Simulation summary

crystal, case, functional, remark, result
V_O+NH defect near the interface of orthorhombic-phase HfO₂(100) on amorphous SiO₂, "0.3 Å from interface 1, on the orthorhombic HfO₂ side", HISS, one site in one model; not checked against measurements, binding energy (positive if bound) relative to a free NH radical (charge 0 before and after) 6.49 eV; binding energy (positive if bound) relative to a free NH radical (Fermi level at mid-gap of orthorhombic HfO2) 4.49 eV; binding energy (positive if bound) relative to a free NH radical (Fermi level at the CBM of orthorhombic HfO2) 4.29 eV
V_O–NH complex near the a-HfO₂/monolayer WSe₂ interface, at a depth of 2.0 Å in amorphous HfO₂ from interface 1, HSE06+D3(BJ), one site in one model; not checked against measurements, binding energy (positive if bound) relative to a free NH radical (charge 0 before and after) 7.51 eV
O vacancy with added NH near the interface of Al2O3 on GaN(0001), "0.8 Å deep in a-Al₂O₃ on Ga-face GaN (0001), interface 1", r²SCAN, one site in one model; not checked against measurements, binding energy (positive if bound) relative to a free NH radical (charge +1 before and after) 4.28 eV; binding energy (positive if bound) relative to a free NH radical (charge 0 before and after) 6.26 eV; binding energy (positive if bound) relative to a free NH radical (Fermi level at the CBM of GaN) 6.26 eV